Calculated properties

crystal  space group  system  functional  remark  result
HfP₄Zr₃  #156  neutral point defect V_P (site 2 of 4), 32-atom supercell, referenced to the pure elements  r²SCAN-L  doubtful: it includes the strain energy of another functional's geometry  defect formation enthalpy ΔHf 3.90 eV
arsenopyrite-type IrN₂  -  (001) face, 6.9 Å thick film  MACE-MPA-0 (machine-learned potential)  doubtful  surface formation energy 0.59 J/m^2